formula  theory  remark  result
Ta<sub>2</sub>N (10-10) contact on AlGaN<sub>2</sub> (100) [wurtzite (11-20)]  r2SCAN+rVV10 with HSE06 band edges  this method failed a lab check: a barrier's change between two metals on one substrate  φ<sub>Bn</sub> 2.06 eV; φ<sub>Bp</sub> 2.33 eV
Fm-3m LiBr(100) on Aem2 Bi2TeO5(100)  r2SCAN+rVV10  -  work of separation 0.443 J/m2; minimum atom–atom distance between film and substrate 1.99 angstrom; interfacial dipole shift 0.970 eV
LaOF (101)/YSF (0001)  r2SCAN+rVV10 with HSE06 band edges  -  valence band offset (film relative to the substrate) -0.897 eV; conduction band offset (film relative to the substrate) 1.96 eV
monolayer WSi2N4 on ZrN(100)  r2SCAN+rVV10 with HSE06 band edges  this method failed a lab check: a barrier's change between two contacts, against spectra  φ<sub>Bn</sub> 0.00792 eV; φ<sub>Bp</sub> 2.69 eV